First-principles data

tetragonal BaGaInRh2 (P4/nmm) by r²SCAN -> elastic shear modulus 28.4 GPa, elastic modulus 76.7 GPa, Poisson's ratio ν 0.35, mass per unit volume 8.13 g/cm3, modulus of hydrostatic compression 86.9 GPa, elastic anisotropy index Aᵁ 0.16
La2H4Se (R-3m) by r²SCAN -> elastic shear modulus 45.4 GPa, elastic modulus 112 GPa, Poisson's ratio ν 0.24, mass per unit volume 5.55 g/cm3, modulus of hydrostatic compression 71.3 GPa, elastic anisotropy index Aᵁ 0.37
hexagonal BIr (P63/mmc) by r²SCAN -> elastic shear modulus 136 GPa, elastic modulus 359 GPa, Poisson's ratio ν 0.32, mass per unit volume 16.2 g/cm3, modulus of hydrostatic compression 328 GPa, elastic anisotropy index Aᵁ 0.78
Hf2NbZn6 (P6/mmm) by r²SCAN -> elastic shear modulus 83.1 GPa, elastic modulus 206 GPa, Poisson's ratio ν 0.24, mass per unit volume 9.68 g/cm3, modulus of hydrostatic compression 130 GPa, elastic anisotropy index Aᵁ 0.20
orthorhombic Bi2Ga2Y5 (Cmce) by r2SCAN+rVV10 -> elastic shear modulus 35.1 GPa, elastic modulus 89.2 GPa, Poisson's ratio ν 0.27, mass per unit volume 6.78 g/cm3, modulus of hydrostatic compression 64.7 GPa, elastic anisotropy index Aᵁ 0.75
monoclinic MoN4Sr3 (C2/c) by r²SCAN -> elastic shear modulus 30.1 GPa, elastic modulus 79.4 GPa, Poisson's ratio ν 0.32, mass per unit volume 4.58 g/cm3, modulus of hydrostatic compression 73.8 GPa, elastic anisotropy index Aᵁ 0.83
orthorhombic TiV6W (Amm2) by r²SCAN -> elastic shear modulus 55.4 GPa, elastic modulus 149 GPa, Poisson's ratio ν 0.34, mass per unit volume 7.80 g/cm3, modulus of hydrostatic compression 157 GPa, elastic anisotropy index Aᵁ 0.11
ScNiSi (Pnma) by r²SCAN -> elastic shear modulus 78.5 GPa, elastic modulus 199 GPa, Poisson's ratio ν 0.27, mass per unit volume 4.95 g/cm3, modulus of hydrostatic compression 142 GPa, elastic anisotropy index Aᵁ 0.24